[r2SCAN] Y5MgAg4 (space group P4/mmm): ⟨v_F²⟩^(1/2) = 0.48 ×10⁶ m/s, logarithmic average phonon frequency ω_log = 9.7 meV, coupling-weighted RMS phonon energy = 13 meV, electron-phonon coupling constant λ times mean square phonon energy = 67 meV², λ-weighted median phonon energy = 9.2 meV, energy of the highest-frequency phonon mode = 29 meV
[r2SCAN] hexagonal PdNiAs (space group P6̄2m): ⟨v_F²⟩^(1/2) = 0.37 ×10⁶ m/s, logarithmic average phonon frequency ω_log = 10 meV, coupling-weighted RMS phonon energy = 14 meV, electron-phonon coupling constant λ times mean square phonon energy = 99 meV², λ-weighted median phonon energy = 10 meV, energy of the highest-frequency phonon mode = 33 meV
[r2SCAN] Zr4AlC2 (space group Cmcm): ⟨v_F²⟩^(1/2) = 0.41 ×10⁶ m/s, logarithmic average phonon frequency ω_log = 26 meV, coupling-weighted RMS phonon energy = 35 meV, electron-phonon coupling constant λ times mean square phonon energy = 440 meV², λ-weighted median phonon energy = 23 meV, energy of the highest-frequency phonon mode = 69 meV
[r2SCAN] orthorhombic Zr₄C₃O (space group Cmmm): ⟨v_F²⟩^(1/2) = 0.73 ×10⁶ m/s, logarithmic average phonon frequency ω_log = 37 meV, coupling-weighted RMS phonon energy = 47 meV, electron-phonon coupling constant λ times mean square phonon energy = 870 meV², λ-weighted median phonon energy = 36 meV, energy of the highest-frequency phonon mode = 81 meV